Within r2SCAN, Y₂Al (Pnma) is found to have an rms Fermi velocity of 2.72 10⁵ m/s.

Within r2SCAN+rVV10, for the best-conducting or the mean polarisation, tetragonal Zr₂Cu (remark: above a zero of ε1 at 0.90 eV that is too damped to count) is found to have a lowest plasmon energy ħω_p (highest-conductivity or averaged polarization) of 15.69 eV.

Sr₃CdZn₅O₉ (Cc) was studied in r2SCAN, where its density ρ equals 5.34 g/cm3, its energy above the convex hull of competing phases equals 38 meV per atom and its cohesive energy per atom equals 4.20 eV/atom.

MnSe (manganese monoselenide) (P4/nmm) was studied in r2SCAN+rVV10, where its largest local moment equals 4.09 μB, its μ0M equals 0.00 T and its energy by which FM order is favored over the best competing order equals -348.4 meV per magnetic atom.

Zr₅Ge₃B (C2/m) was studied in r2SCAN, where its cell volume per atom equals 19 A^3/atom.

Within Boltzmann equation in PET-MAD, on a structure that the potential relaxed and DFT didn't, LuWN₃ (C2/m) (temperature: 300, grain: 50) is found to have a mean LTC at 300 K (phonon Boltzmann equation, machine-learned force field) of 6.33 W/(m K), a largest eigenvalue of the κl tensor at 300 K (MLIP + BTE) of 8.58 W/(m K), a LTC in the most thermally resistive direction at 300 K from the phonon Boltzmann equation with MLIP force constants of 3.12 W/(m K), a MLIP-based Boltzmann-transport lattice thermal conductivity anisotropy (highest/lowest direction) at 300 K of 2.75, a Tr(κL)/3 of the isotope-pure crystal at 300 K from the phonon Boltzmann equation with an ML interatomic potential of 6.34 W/(m K) and an average phonon linewidth as a percentage of frequency at 300 K from a BTE calculation with a machine learning potential (MLP) of 1.8 %.

KZn₄SnAs₂ (R-3m) was studied in phonons alone in PBEsol, at 300 K, where its electronic mean free path ℓ at T = 300 K equals 8.2 nm.

LiYCu₂P₂ (P-3m1) was studied in PBEsol, where its resistivity of a square wire of width 8 nm at 300 K equals 92.7 uOhm cm.

Within r2SCAN, MgNiAs (F-43m) is found to have an electron-phonon resistivity at 300 K of 16 uOhm cm.

Within at 800 nm, r2SCAN carried to HSE06's gap by Miller's rule, Zn(IO3)(NO3) (P3) (wavelength: 800) is found to have a maximum phase-matched effective nonlinear coefficient at 800 nm of 2.32 pm/V, a d_eff²/n³ for phase-matched SHG at 800 nm of 0.87 pm²/V², a powder-averaged SHG coefficient at 800 nm of 3.72 pm/V and a largest nonlinear optical coefficient d at 800 nm with all waves polarised in the same direction of 4.79 pm/V.

Within r2SCAN, Pt5SiH2 (P4/mmm) is found to have a formation energy of -0.2 eV/atom.

BaAuP (P2₁3) was studied in r2SCAN+rVV10, where its cell volume per atom equals 25 A^3/atom.

α-palladous chloride was studied in perturbation theory (r2SCAN), where its electronic relative permittivity εel provided to AMSET equals 5.1.

Within r2SCAN, AuGaAl (F-43m) is found to have a formation energy of -0.4 eV/atom.

schafarzikite-type zinc antimonite was studied in HSE06, where its theoretical minimum direct energy gap equals 3.65 eV.

Within r2SCAN+rVV10, Nb₇B₄C₄ (Immm) is found to have a transport spin polarisation Pt (negative for minority spin) of 0.0 %, an rms Fermi velocity of 5.45 10⁵ m/s, a lowest Drude plasma frequency in any crystal direction of 1.79 eV, a ρ × λ of 21.0 10⁻¹⁶ Ω m², a product of bulk resistivity and mean free path along the most favourable axis of 14.0 10⁻¹⁶ Ω m² and a product of bulk resistivity and mean free path along the least favourable axis of 69.8 10⁻¹⁶ Ω m².